Computed values

crystal & space group & functional & computed VBM–CBM gap [eV] \\
\hline
KBO2 & I-42d & HSE06 hybrid DFT & 8.25 \\
AlGa3S4Te2 & Cm, monoclinic & HSE06 hybrid DFT & 3.02 \\